DFT results

When a sheet of HfSSe in P-3m1 (4 layers) is calculated with GGA-PBEsol, the electron affinity is 5.28 eV.